Ca3Rh2 in R-3 / r2SCAN / theoretical energy gap 0.00 eV
Cu2MnGa in Fm-3m / r2SCAN / theoretical energy gap 0.00 eV
Cs3Tl3CrBr8 in C2/m / HSE06 / theoretical energy gap 2.93 eV
CuHg(SeO3)2 in P21/c / HSE06 / theoretical energy gap 3.86 eV
CuInZrS3 in Cmcm / HSE06 / theoretical energy gap 1.14 eV
CrPd4Ag in Pmmm / r2SCAN / theoretical energy gap 0.00 eV
BaSrLaBiO6 in P222 / HSE06 / theoretical energy gap 3.56 eV
RaYCuFeO5 in P4mm / HSE06 / theoretical energy gap 2.63 eV
CeGdO2I2 in P4mm / HSE06 / theoretical energy gap 3.60 eV
CrRhSbO6 in P4_2nm / HSE06 / theoretical energy gap 1.32 eV
SiO2 in Cmcm / HSE06 / theoretical energy gap 7.24 eV; vs experiment: SiO2 (phase not stated): band gap = 9.0 eV (indirect)
SrPbBr4 in C2/m / HSE06 / theoretical energy gap 3.92 eV
BaCrSe2F in P2_1/m / HSE06 / theoretical energy gap 1.64 eV
TaCu in Pmmn / r2SCAN / theoretical energy gap 0.00 eV
BaMg3Pd in Pm-3m / r2SCAN / theoretical energy gap 0.00 eV
C16H12FNO3 in P-1 / HSE06 / theoretical energy gap 3.42 eV